- Hf3S5Te (R3): rev-vdW-DF2 average volume per atom 24.1 Å³ per atom
- AlBN₂ (Pm), +2.4% (100) biaxial strain: DD-PBE0 theoretical lowest direct band-gap energy E_dir 5.053 eV
- In₂Ga₂SSe₃ (Pm), -3% (001) biaxial strain: DFT (LDA) average volume per atom 24.1 Å³ per atom
- TiSiC₂ (Pmc2₁): DFT (LDA) effective mass of electrons 1.06 m0
- BaSeSO₆ (R3), -0.8% (0001) biaxial strain: r2SCAN+D3(BJ) min. optical phonon freq. at Γ (imag. as negative) 61.92 cm⁻¹
- Mg₂Cd₃Se₅ (R3̄m), +3.6% [11̄00]/[112̄0] shear strain: DFT (PBEsol) (remark: without LO-TO splitting) maximum zone-center phonon frequency (no LO-TO splitting) 294 cm⁻¹
- Sr6ZrO8 (Fm-3m), at 8 GPa: r2SCAN+rVV10 theoretical energy band gap 4.33 eV
- SnC (P3m1), +1.6% (0001) biaxial strain: PBEsol0 theoretical energy band gap 2.03 eV
- Be3MgS2Se2 (R3m): SevenNet-l3i5 (machine-learned potential) GH 28.27 GPa, Young's modulus (Voigt–Reuss–Hill average) 75.49 GPa, elastic stiffness constant C11 119.8 GPa, elastic stiffness constant C12 51.07 GPa, elastic stiffness constant C13 46.25 GPa, elastic stiffness constant C33 165.8 GPa
- HfCrSi₂C₄ (P3m1): hybrid DFT (HSE06) min. optical phonon freq. at Γ (imag. as negative) 53.63 cm⁻¹
- IrGa₂ (Fm3̄m): DFT (r2SCAN) electronic density of states near the Fermi level (within about 0.2 eV) 0.410 states/eV per atom, ⟨vF⟩ 9.097 10⁵ m/s, unscreened plasma energy averaged over polarisation directions 7.649 eV, ρ0λ averaged over transport directions 8.656 10⁻¹⁶ Ω m²
- MgAg₂ZrSe₄ (I4̄2m): MACE-MPA-0 (machine-learned potential) min. optical phonon freq. at Γ (imag. as negative) 26.12 cm⁻¹
- Y₂Ti₃MnAl₄C₂ (Fmmm): DFT (PBEsol) (remark: not the ground state) min. optical phonon freq. at Γ (imag. as negative) 96.60 cm⁻¹
- ScIn₂N₃ (P3̄m1), -2.25% (0001) biaxial strain: DFT (PBEsol) min. optical phonon freq. at Γ (imag. as negative) 111.8 cm⁻¹
- TiTaInC (P6̄m2): r2SCAN+SOC electronic density of states near the Fermi level (within about 0.2 eV) 0.329 states/eV per atom
- PtGaSi (F4̄3m): DFT (PBEsol) (remark: doubtful: two programs disagree under PBEsol) e-ph coupling constant 0.681